Calculations on ZnMg₂TeO₆ [P1̄] with PBE0 yield a volume per atom of 11.2 Å^3/atom.

Calculations on Cu₅LaPO [I4/mmm] with r²SCAN+rVV10 yield a volume per atom of 14.2 Å^3/atom.

Calculations on CrLi₂O₂F [P3̄m1] with r²SCAN+U yield a volume per atom of 8.5 Å^3/atom.

Calculations on LuLi₃F₆ [P312] with r²SCAN+rVV10 yield a volume per atom of 10.5 Å^3/atom.

With r2SCAN meta-GGA, we obtain for Ca2ZnSi3 [P-6m2] a volume per atom of 20.8 Å^3/atom.

Calculations on Sr2ZnTeO6 [I4/m] with r2SCAN meta-GGA yield a volume per atom of 12.6 Å^3/atom.

Calculations on Hf₃NaN₄ [R3̄m] with r2SCAN meta-GGA yield a volume per atom of 12.3 Å^3/atom.

Calculations on TlMgSb [Pnma] with r²SCAN+rVV10 yield a volume per atom of 28.2 Å^3/atom.